First-principles data

With DFT-r2SCAN, we obtain for LaMgAgIn (space group F-43m, No. 216) an imaginary part of the interband dielectric function at 3 eV of 11 and an imaginary part of the interband dielectric function at 5 eV of 5.9.
Calculations on Mg3Ti2O7 (space group Cmc21) with DFT-r2SCAN yield a bulk modulus B of 170 GPa.